DFT results

Formula, System, Method, Remark, NQCC C_Q for ¹⁷O [MHz]
amorphous InGaZnO4 of low density (5.53 g/cm³), "O atom (bonded to 1 In, 1 Ga and 1 Zn; to 1 In, 1 Ga and 2 Zn without the defect; 2.23 Å from the defect) at an O vacancy (charge 0; the missing O was bonded to 1 In, 2 Ga and 1 Zn; nearest metals Ga at 1.7 Å, Zn at 1.8 Å, In at 2.4 Å, Ga at 2.5 Å and Ga at 3.4 Å)", LAK on r2SCAN geometries, such values missed their lab check; a learned potential made the glass, 4.75